First-principles data

We ran RPA@r²SCAN on zirconium monogermanide (ZrGe) (F-43m, #216) and found that its heat of formation is 0.28 eV atom⁻¹.

When TaNi5 (Cmmm) (-1.5% biaxial strain in the (001) plane) is calculated with PBEsol (remark: without LO-TO splitting), the ω_max(Γ) is 288 cm⁻¹.

When Ga3BP4 (P-4m2) (+2.25% biaxial strain in the (001) plane) is calculated with r2SCAN, the lowest zone-center optical phonon frequency (negative if imaginary) is 96.79 cm⁻¹.

When MgSc3O (Pm-3m) (+3% shear strain between [110] and [001]) is calculated with r2SCAN (remark: without LO-TO splitting), the ω_max(Γ) is 412 cm⁻¹.

When Nb3Hg (Pm-3n, #223) is calculated with HISS, the lowest zone-center optical phonon frequency (negative if imaginary) is -42.89 cm⁻¹.

In experiments on unstrained CdO (rock salt, Fm-3m), the smallest direct gap is 2.3 eV. We ran HSE06 on wurtzite cadmium(II) oxide (P6_3mc, #186) (-1% [1-100] uniaxial strain) and found that its computed minimum direct band gap is 0.865 eV.

We ran r2SCAN on CaMgGe3 (Pmn2_1, #31) and found that its theoretical density is 3.823 g/cm^3, its nearest-neighbor distance averaged over all atoms is 2.621 angstrom, its lattice constant a is 4.305 angstrom, its cell length b is 8.289 angstrom, its c-axis length is 6.872 angstrom and its average distance from the Ge site to the atoms in its nearest-neighbour shell is 2.506 angstrom.

We ran r2SCAN on NiCoO2 (R-3m, #166) and found that its lattice constant a is 2.790 angstrom, its c-axis length is 16.75 angstrom, its theoretical density is 6.598 g/cm^3, its nearest-neighbor distance averaged over all atoms is 1.829 angstrom, its d_min(O–first shell) is 1.810 angstrom and its maximum distance from O to its first-shell neighbors is 1.887 angstrom.